Computed values

- tetragonal CuVN2 (I-42d, #122): r2SCAN+rVV10 theoretical density 5.49 g/cm^3, E_compound − E_competing phases 140 meV per atom, cohesive energy per atom 5.25 eV atom⁻¹
- Li2Mn3F12 (C2): PBE theoretical density 3.49 g/cm^3, E_compound − E_competing phases 31 meV per atom, cohesive energy per atom 4.22 eV atom⁻¹